When VFe6Co (P4/mmm) is calculated with r2SCAN meta-GGA, the small-sphere absorption in water over the 400–700 nm range is 11 μm²/μm³ and the small-sphere absorption in water over the 700–1350 nm range is 4.4 μm²/μm³.

We ran r2SCAN meta-GGA on MnRh3In2 (P-3m1) and found that its small-sphere absorption in water over the 400–700 nm range is 17 μm²/μm³ and its small-sphere absorption in water over the 700–1350 nm range is 5.9 μm²/μm³.

When orthorhombic AgCa₂Si₃ (Fmmm, orthorhombic) is calculated with r2SCAN meta-GGA, the small-sphere absorption in water over the 400–700 nm range is 10 μm²/μm³ and the small-sphere absorption in water over the 700–1350 nm range is 5.8 μm²/μm³.

We ran r2SCAN meta-GGA on La2Mg3Co2Al (Cm) and found that its small-sphere absorption in water over the 400–700 nm range is 16 μm²/μm³ and its small-sphere absorption in water over the 700–1350 nm range is 6.4 μm²/μm³.

When tetragonal CoCuGe₂Y (I4̄m2, tetragonal) is calculated with r2SCAN meta-GGA, the small-sphere absorption in water over the 400–700 nm range is 16 μm²/μm³ and the small-sphere absorption in water over the 700–1350 nm range is 6.0 μm²/μm³.

When tetragonal GeLaPt₂Si (P4/nmm, tetragonal) is calculated with r2SCAN meta-GGA, the small-sphere absorption in water over the 400–700 nm range is 22 μm²/μm³ and the small-sphere absorption in water over the 700–1350 nm range is 6.2 μm²/μm³.

When cubic AmHfO₆SrTi (F4̄3m, cubic) is calculated with r2SCAN+U, the small-sphere absorption in water over the 400–700 nm range is 1.3 μm²/μm³ and the small-sphere absorption in water over the 700–1350 nm range is 6.8 μm²/μm³.

When SrCaInN (Cmcm) is calculated with r2SCAN meta-GGA, the small-sphere absorption in water over the 400–700 nm range is 20 μm²/μm³ and the small-sphere absorption in water over the 700–1350 nm range is 9.5 μm²/μm³.

When ScAuGa2 (P4/mmm) is calculated with r2SCAN meta-GGA, the small-sphere absorption in water over the 400–700 nm range is 13 μm²/μm³ and the small-sphere absorption in water over the 700–1350 nm range is 5.2 μm²/μm³.

We ran r2SCAN meta-GGA on tetragonal Pt₆RhZn (P4/mmm, tetragonal) and found that its small-sphere absorption in water over the 400–700 nm range is 12 μm²/μm³ and its small-sphere absorption in water over the 700–1350 nm range is 2.6 μm²/μm³.

We ran r2SCAN meta-GGA on CaLa3Zn3 (Cmmm) and found that its small-sphere absorption in water over the 400–700 nm range is 23 μm²/μm³ and its small-sphere absorption in water over the 700–1350 nm range is 4.8 μm²/μm³.

When rhombohedral La₃Pt₈Y (R3m, rhombohedral) is calculated with r2SCAN meta-GGA, the small-sphere absorption in water over the 400–700 nm range is 13 μm²/μm³ and the small-sphere absorption in water over the 700–1350 nm range is 4.2 μm²/μm³.

We ran r2SCAN meta-GGA on tetragonal Cu₆Mg₂P₅ (I4/mmm, tetragonal) and found that its small-sphere absorption in water over the 400–700 nm range is 7.7 μm²/μm³ and its small-sphere absorption in water over the 700–1350 nm range is 8.9 μm²/μm³.

When SrRhIrAs2 (I-4m2) is calculated with r2SCAN meta-GGA, the small-sphere absorption in water over the 400–700 nm range is 18 μm²/μm³ and the small-sphere absorption in water over the 700–1350 nm range is 9.2 μm²/μm³.

We ran r2SCAN meta-GGA on T′-La2PdO4 (I4/mmm) and found that its small-sphere absorption in water over the 400–700 nm range is 3.4 μm²/μm³ and its small-sphere absorption in water over the 700–1350 nm range is 4.1 μm²/μm³.

We ran r2SCAN meta-GGA on orthorhombic AgGa₄PdSc₂ (Amm2, orthorhombic) and found that its small-sphere absorption in water over the 400–700 nm range is 14 μm²/μm³ and its small-sphere absorption in water over the 700–1350 nm range is 4.7 μm²/μm³.